Simulation summary

harmonic transition-state theory on RPBE//rev-vdW-DF2 predicts that the reaction NH3* → NH2* + H* on Ir(211) precovered with 14.6 F per nm² (1.09 nm² cell) (remark: the layer has a lower arrangement that the search missed; the barrier may be too high, as the path starts above the reactants' lowest state; the surface itself rearranges; the layer rearranges into a higher form than its reference, and a lower one may exist) has a 200 °C forward rate constant, log10(k/s⁻¹) of -24.6, a 300 °C forward rate constant, log10(k/s⁻¹) of -18.0, a 400 °C forward rate constant, log10(k/s⁻¹) of -13.4 and a log10 γ (reaction probability per gas-phase collision with the surface, no blocking by the layer, 300 °C) of -17.0.